DFT results

[r2SCAN] SiC (P63mc), As on Si's site at the Si core of the Frank partial of vacancy type, 4H polytype, Burgers vector 1/4[0001], line along ⟨11-20⟩, fault plane (0001), lowest core structure found, one defect per 12.3 Å of line (remark: this method missed its lab check in Si): E_b to the dislocation (E_b > 0 attractive), E_F − E_VBM = 0.57 eV = 1.03 eV, E_b to the dislocation (E_b > 0 attractive), E_F − E_VBM = 1.74 eV = 1.79 eV
[dielectric-dependent r2SCAN hybrid on r2SCAN geometries] Si (Fd-3m, #227), Au on an interstitial site at the 90° Lomer dislocation, Burgers vector 1/2⟨110⟩, line along ⟨110⟩, glide plane (001), core structure: 5/7 ring, one defect per 15.4 Å of line (remark: the same calculation in r2SCAN missed its lab check; the crystal between the cell's cores is strongly sheared): E_b to the dislocation (E_b > 0 attractive), E_F at midgap, q_core = 0, q_bulk = +1 = 1.91 eV
[r2SCAN] InP (F-43m), Be on In's site at the In core of the perfect 60° dislocation, Burgers vector 1/2⟨110⟩, line along ⟨110⟩, glide plane (111), core structure: glide set, with a 5/7 ring and a single period, one defect per 16.7 Å of line (remark: this method missed its lab check in Si; includes the potential of a charged line, which depends on the cell): dislocation binding energy of the defect with charge -1, positive if attractive = 0.50 eV
[r2SCAN] GaP (F-43m, #216), substitutional As on the Ga site at the P-core undissociated 60° dislocation, Burgers vector 1/2⟨110⟩, line along ⟨110⟩, glide plane (111), core structure: glide set, with a 5/7 ring and a single period, one defect per 15.4 Å of line (remark: this method missed its lab check in Si): E_b to the dislocation (E_b > 0 attractive), E_F − E_VBM = 0.38 eV = 1.36 eV, E_b to the dislocation (E_b > 0 attractive), E_F − E_VBM = 1.11 eV = 1.17 eV
[r2SCAN] GaN (P63mc), In on Ga's site at the threading edge (a-type) dislocation, Burgers vector 1/3⟨11-20⟩, line along [0001], glide plane (1-100), core structure: 8 ring, one defect per 10.4 Å of line (remark: this method missed its lab check in Si; the clean core has a lower form, which was corrected for): E_b to the dislocation (E_b > 0 attractive), E_F − E_VBM = 0.5 eV = 1.37 eV, E_b to the dislocation (E_b > 0 attractive), E_F − E_VBM = 2.03 eV = 1.37 eV
[r2SCAN] GaAs (F-43m, #216), substitutional Fe on the Ga site at the As-core undissociated 60° dislocation, Burgers vector 1/2⟨110⟩, line along ⟨110⟩, glide plane (111), core structure: glide set, with a 5/7 ring and a single period, one defect per 16.0 Å of line (remark: this method missed its lab check in Si; includes the potential of a charged line, which depends on the cell): E_b to the dislocation (E_b > 0 attractive), E_F − E_VBM = 0.16 eV = 0.60 eV, E_b to the dislocation (E_b > 0 attractive), E_F − E_VBM = 0.72 eV = 0.33 eV